Simulation summary

We ran transition-state theory on HSE06-D3(BJ)//r2SCAN+rVV10 on the reaction Si-O-H* + GaMe3 → Si-O-GaMe2* + CH4 (next cycle's ligand exchange; following O-H* + SiCl4 → O-SiCl3* + HCl and then O-SiCl3* + H2O → O-SiCl2(OH)* + HCl and then O-SiCl2(OH)* + H2O → O-SiCl(OH)2* + HCl and then O-SiCl(OH)2* + H2O → O-Si(OH)3* + HCl; the grafted Si is bonded to one O of the surface) on (101) surface of α-cristobalite SiO₂ with 4.9 Q³ silanols per nm² (1.63 nm² supercell) (remark: r2SCAN+rVV10 missed its lab check on barriers) and found that its common logarithm of the reaction rate in s⁻¹ per open site under 1 Torr of reactant gas at 100 °C is 1.5, its common logarithm of the reaction rate in s⁻¹ per open site under 1 Torr of reactant gas at 200 °C is 1.3, its common logarithm of the reaction rate in s⁻¹ per open site under 1 Torr of reactant gas at 300 °C is 1.2, its common logarithm of the reaction rate in s⁻¹ per open site under 1 Torr of reactant gas at 400 °C is 1.1, its log10 of the rate constant (s⁻¹) for reaction from the adsorbed state at 100 °C is 3.6 and its log10 of the rate constant (s⁻¹) for reaction from the adsorbed state at 200 °C is 5.6.